Calculated properties

formula, case, method, remark, result
gaseous Fe(iPr-amd)⁺, "quintet, cation of: (N,N'-diisopropylacetamidinato)iron", ωB97X-D3(BJ), -, center–ligand internuclear distance R(Fe–N) 1.917 angstrom; N–Fe–N angle 71 degrees
gaseous Fe(NO), name: nitrosyliron, ωB97X-D3(BJ), a ground state's spin is unsure, Fe–N distance 1.791 angstrom